Computed values

Within r2SCAN+rVV10 with HSE06 band edges, a film of hexagonal NdGa2(0001) on orthorhombic NaAlF4(010) (remark: this method failed a lab check: a barrier's change between two metals on one substrate; 4f levels left out) is found to have an electron barrier of 0.482 eV and a hole barrier of 8.81 eV.
tetragonal BaTiO3(100) grown on sulvanite-type Cu3TaTe4(110), fit 2 was studied in r2SCAN+rVV10, where its work of separation equals 0.555 J/m², its shortest distance across equals 1.92 Å and its interface dipole equals -0.339 eV.
ML WSSe (Se side down) on a Mo(111) electrode was studied in r2SCAN+rVV10, where its unrelaxed work of separation equals 1.10 J/m², its spacing equals 2.29 Å, its work function of the contact equals 4.08 eV and its change of vacuum level on adding the sheet equals 0.645 eV.
hexagonal Hf5Ge3(10-10) grown on tetragonal Hf5Te4(110) was studied in r2SCAN+rVV10, where its work of separation equals 2.34 J/m², its shortest distance across equals 2.84 Å and its contact potential equals 0.348 eV.
BiITe on Cu2WS4 was studied in r2SCAN+rVV10 with HSE06 band edges, where its electron barrier from the lower sheet into the upper equals -0.788 eV.
fcc Al(111) grown on B2 TiTc(111) was studied in r2SCAN+rVV10, where its work of separation equals 4.67 J/m², its shortest distance across equals 2.40 Å and its contact potential equals -0.0668 eV.
cubic NiAl(110) grown on perovskite YScO3(001) was studied in r2SCAN+rVV10 (remark: this method failed a lab check: work of separation), where its work of separation equals 1.72 J/m².
SiC(110) [F-43m] grown on tetragonal ZnGeP2(110) was studied in r2SCAN+rVV10, where its work of separation equals 2.32 J/m², its shortest distance across equals 1.89 Å and its interface dipole equals 0.0618 eV.